Simulation summary

formula; case; method; remark; (+1/0) charge transition level above the a-InGaZn4O7 VBM [eV]; (0/-1) charge transition level above the a-InGaZn4O7 VBM [eV]
Mg substituting for Hf near the a-HfO2/a-InGaZn4O7 interface; 0.7 Å from interface 1 in a-HfO2, coordinated by 5 O; r2SCAN; "one site in one model; a metastable level in HSE06; involves a charge at which the stack's own anions bond to each other; the same calculation in HSE06 missed its lab check"; 0.45; 0.76